First-principles data

With r2SCAN meta-GGA, we obtain for In₃Au₃Nd (Pmmn) a mean atomic volume of 23 Å3/atom. Calculations on NbTi₅C₃ (C2/m) with r2SCAN meta-GGA yield a modulus of rigidity of 66 GPa and an elastic modulus (E) of 173 GPa. With r2SCAN+U+rVV10, we obtain for Cu3MgV4O14 (P1) a calculated minimum direct energy gap of 2.16 eV. Calculations on Bi2CdO5 (Pbca) with HSE06, with r2SCAN's spin-orbit correction yield a calculated energy gap of the cell's light-absorbing material of 1.45 eV.